PET-OMAD-S (machine-learned potential) predicts that LaZnPO [P4/nmm] (-0.5% biaxial strain in the (100) plane) has a lowest optical phonon at the zone centre (negative if imaginary) of 45.59 cm⁻¹.